Calculated properties

[DFT-PBEsol] ordered Hf0.5Zr0.5O2 (P21/m), (010)-oriented surface, 7.1 Å thick: E_vac − E_VBM = 5.85 eV
[DFT (LDA)] ordered Ge0.25Si0.75 (P3m1), (11-20)-oriented surface, H-terminated 9.6 Å slab: E_vac − E_VBM = 4.77 eV
[DFT-r2SCAN] Al3P2As (Imm2), (010) surface, 5.9 Å film: E_vac − E_VBM = 5.55 eV
[DFT (LDA)] aluminum arsenide, thin film exposing the (110) face, t ≈ 12 Å, outermost As atoms replaced with Sb: E_vac − E_VBM = 4.79 eV
[PBE0@PBE] InAl2P3 (P3m1), (11-20)-oriented surface, 4.0 Å thick: E_vac − E_VBM = 6.69 eV
[TPSS] Al2GaAs3 (I-4m2), (100)-oriented surface, 8.0 Å thick: E_vac − E_VBM = 5.28 eV
[HSEsol] bismuth antimonide (P21/m), (010)-oriented surface, 6.7 Å thick: E_vac − E_VBM = 4.81 eV
[DFT (LDA)] ordered CuIn0.5Al0.5Se2 (P-3m1), (11-20)-oriented surface, 3.9 Å thick: E_vac − E_VBM = 5.83 eV
[PBE+D4] ordered In0.5Ga0.5Se, freestanding sheet (remark: doubtful): E_vac − E_VBM = 6.03 eV
[TPSS] hexagonal zinc metatitanate, (0001)-oriented surface, 4.7 Å thick: E_vac − E_VBM = 5.98 eV
[PBE+D3(BJ)] ordered Cd0.5Zn0.5Cl2 (C2/m), freestanding sheet, 1 monolayer: E_vac − E_VBM = 7.82 eV
[DFT-PBE] carbon (R-3), (10-11)-oriented surface, H-terminated 10.3 Å slab: E_vac − E_VBM = 3.99 eV
[HSE06+D3(BJ)] CdZn2SSe2 (Cm), (010) surface, 8.1 Å film: E_vac − E_VBM = 6.45 eV
[LAK] silver carbonate (P21/m), (001)-oriented surface, 5.0 Å thick: E_vac − E_VBM = 6.08 eV
[DFT (LDA)] zinc-blende CdS (F-43m), (110) surface, 6.2 Å film: E_vac − E_VBM = 6.08 eV; vs experiment: CdS (phase not stated): ionisation energy = 6.7 eV (single crystal, (110) face, 1x1 surface)
[PBE+D3] Cd2SSe (P4/mmm), (110) surface, 5.5 Å film: E_vac − E_VBM = 5.34 eV
[BLYP] low cristobalite (silica), (100)-oriented surface, 10.2 Å thick: E_vac − E_VBM = 6.97 eV; vs experiment: SiO2 (amorphous): ionisation energy = 9.4 eV
[DFT-HSE06] BiSbSTe2 (R3m), freestanding sheet, 1 monolayer (remark: doubtful): E_vac − E_VBM = 5.12 eV
[PBE+U] YCuOTe (P3m1), (11-20)-oriented surface, 8.0 Å thick: E_vac − E_VBM = 4.38 eV
[DFT-PBEsol] yttrium nitride, thin film exposing the (001) face, ~15 Å thick: E_vac − E_VBM = 3.28 eV
[HSE06@PBE] ordered W0.25Mo0.75S2 (Pm), freestanding sheet, 2-layer-thick film (remark: doubtful): E_vac − E_VBM = 5.51 eV
[DFT-PBEsol] Ga3P2As (Cmc21), (110)-oriented surface, 3.8 Å thick: E_vac − E_VBM = 5.70 eV
[DFT-HSE06] Pt4SeS7, neutral Pt vacancy (next to 6 S) in a sheet, 36-atom cell (remark: doubtful): E_vac − E_VBM = 6.58 eV
[DFT-PBEsol] CdSiCTe (P3m1), (11-20)-oriented surface, 3.9 Å thick: E_vac − E_VBM = 5.27 eV